{"compound": "MnPd2Sb", "space_group": "P4/mmm", "system": "NM calculation", "method": "PBE", "energy relative to the FM-initialized state [meV per Mn atom]": 1227}
{"compound": "K6MnTe4", "space_group": "P63mc", "system": "NM calculation", "method": "PBE", "remark": "doubtful: it includes the strain energy of another functional's geometry", "energy relative to the FM-initialized state [meV per Mn atom]": 2824}
{"compound": "Mn3S2Se", "space_group": "I-4m2", "system": "opposite spins on successive (100) layers", "method": "LAK", "remark": "doubtful: it includes the strain energy of another functional's geometry", "energy relative to the FM-initialized state [meV per Mn atom]": -97.16}
{"compound": "manganese gallium nitride", "space_group": "Pm-3m", "system": "NM calculation", "method": "PBE", "remark": "doubtful: it includes the strain energy of another functional's geometry", "energy relative to the FM-initialized state [meV per Mn atom]": 128.8}
{"compound": "Mn2PCl", "space_group": "P3m1", "system": "NM calculation", "method": "revPBE", "remark": "doubtful: it includes the strain energy of another functional's geometry", "energy relative to the FM-initialized state [meV per Mn atom]": 748.9}
{"compound": "NaMnF4", "space_group": "P21/c", "system": "NM calculation", "method": "r2SCAN", "remark": "doubtful: it includes the strain energy of another functional's geometry", "energy relative to the FM-initialized state [meV per Mn atom]": 2832}
{"compound": "Zr3Mn3Bi2", "space_group": "R32", "system": "opposite spins on successive (0001) layers", "method": "AM05", "remark": "doubtful: it includes the strain energy of another functional's geometry", "energy relative to the FM-initialized state [meV per Mn atom]": 8.65}
{"compound": "LaMnSi", "space_group": "P4/nmm", "system": "opposite spins on successive (110) layers", "method": "LDA", "remark": "doubtful: it includes the strain energy of another functional's geometry", "energy relative to the FM-initialized state [meV per Mn atom]": -11.27}
{"compound": "Mn2OS", "space_group": "R-3m", "system": "NM calculation", "method": "LDA (VWN)", "remark": "doubtful: it includes the strain energy of another functional's geometry", "energy relative to the FM-initialized state [meV per Mn atom]": 154.8}
{"compound": "Cd3Mn2Te5", "space_group": "R-3m", "system": "opposite spins on successive (10-10) layers", "method": "PBE", "remark": "doubtful: it includes the strain energy of another functional's geometry", "energy relative to the FM-initialized state [meV per Mn atom]": -31.17}
{"compound": "BaMnF4", "space_group": "Cmc21", "system": "no spin", "method": "LDA+U", "remark": "doubtful: it includes the strain energy of another functional's geometry", "energy relative to the FM-initialized state [meV per Mn atom]": 4086}
{"compound": "Mn3AlC", "space_group": "Pm-3m", "system": "spins alternating (111) planes", "method": "LDA", "remark": "doubtful: it includes the strain energy of another functional's geometry", "energy relative to the FM-initialized state [meV per Mn atom]": 30.52}
{"compound": "SrMn2As2", "space_group": "P-3m1", "system": "opposite spins on successive (11-20) layers", "method": "r2SCAN", "remark": "doubtful: it includes the strain energy of another functional's geometry", "energy relative to the FM-initialized state [meV per Mn atom]": -718.9}
{"compound": "BaMnS3", "space_group": "P63/mmc", "system": "opposite spins on successive (0001) layers", "method": "PBEsol", "remark": "doubtful: it includes the strain energy of another functional's geometry", "energy relative to the FM-initialized state [meV per Mn atom]": -58.11}
{"compound": "InScMn2O6", "space_group": "P-3m1", "system": "NM calculation", "method": "optB88-vdW", "remark": "doubtful: it includes the strain energy of another functional's geometry", "energy relative to the FM-initialized state [meV per Mn atom]": 1003}
{"compound": "Lu3Mn3Ga2Si", "space_group": "P-6", "system": "NM calculation", "method": "PBE", "remark": "doubtful: it includes the strain energy of another functional's geometry", "energy relative to the FM-initialized state [meV per Mn atom]": 473.5}
{"compound": "KLaMn2O6", "space_group": "P4/mmm", "system": "opposite spins on successive (001) layers", "method": "PBE", "remark": "doubtful: it includes the strain energy of another functional's geometry", "energy relative to the FM-initialized state [meV per Mn atom]": -93.27}
{"compound": "Mn6GaSn", "space_group": "P-6m2", "system": "NM calculation", "method": "vdW-DF", "remark": "doubtful: it includes the strain energy of another functional's geometry", "energy relative to the FM-initialized state [meV per Mn atom]": 205.7}
{"compound": "α-manganous sulfate", "system": "NM calculation", "method": "PBEsol", "energy relative to the FM-initialized state [meV per Mn atom]": 2250}
{"compound": "MnSb2Se4", "space_group": "C2/m", "system": "NM calculation", "method": "optB88-vdW", "remark": "doubtful: it includes the strain energy of another functional's geometry", "energy relative to the FM-initialized state [meV per Mn atom]": 1201}
{"compound": "MnPtGe", "space_group": "P63/mmc", "system": "no spin", "method": "PBEsol", "remark": "doubtful: it includes the strain energy of another functional's geometry", "energy relative to the FM-initialized state [meV per Mn atom]": 798.2}
{"compound": "BaSrMn2O6", "space_group": "P-6m2", "system": "NM calculation", "method": "PBEsol", "energy relative to the FM-initialized state [meV per Mn atom]": 437.9}
{"compound": "CdMnSeTe", "space_group": "R3m", "system": "opposite spins on successive (0001) layers", "method": "PBE", "remark": "doubtful: it includes the strain energy of another functional's geometry", "energy relative to the FM-initialized state [meV per Mn atom]": -4.80}
{"compound": "half-Heusler MnPdSb", "system": "opposite spins on successive (001) layers", "method": "SCAN", "remark": "doubtful: it includes the strain energy of another functional's geometry", "energy relative to the FM-initialized state [meV per Mn atom]": 115.7}
{"compound": "Mn6AlGaC2", "space_group": "Fm-3m", "system": "opposite spins on successive (111) layers", "method": "optB88-vdW", "remark": "doubtful: it includes the strain energy of another functional's geometry", "energy relative to the FM-initialized state [meV per Mn atom]": 8.68}
{"compound": "Mn2Pt2GaBi", "space_group": "R3m", "system": "no spin", "method": "PBEsol", "remark": "doubtful: it includes the strain energy of another functional's geometry", "energy relative to the FM-initialized state [meV per Mn atom]": 1418}
{"compound": "hexagonal MnPtGa", "space_group": "P63/mmc", "system": "spins alternating (0001) planes", "method": "LDA", "remark": "doubtful: it includes the strain energy of another functional's geometry", "energy relative to the FM-initialized state [meV per Mn atom]": 12.83}
{"compound": "NbMn2Al", "space_group": "Fm-3m", "system": "no spin", "method": "LDA", "remark": "doubtful: it includes the strain energy of another functional's geometry", "energy relative to the FM-initialized state [meV per Mn atom]": 50.58}
{"compound": "Mn2GaSi", "space_group": "Pmn21", "system": "NM calculation", "method": "r2SCAN", "remark": "doubtful: it includes the strain energy of another functional's geometry", "energy relative to the FM-initialized state [meV per Mn atom]": 607.6}
{"compound": "manganese aluminium boride MAB phase", "system": "opposite spins on successive (001) layers", "method": "LDA", "remark": "doubtful: it includes the strain energy of another functional's geometry", "energy relative to the FM-initialized state [meV per Mn atom]": -8.77}
{"compound": "Na5MnO5", "space_group": "C2/c", "system": "opposite spins on successive (001) layers", "method": "r2SCAN", "remark": "doubtful: it includes the strain energy of another functional's geometry", "energy relative to the FM-initialized state [meV per Mn atom]": 0.61}
{"compound": "MnPdGe", "space_group": "P-62m", "system": "NM calculation", "method": "WC", "remark": "doubtful: it includes the strain energy of another functional's geometry", "energy relative to the FM-initialized state [meV per Mn atom]": 1233}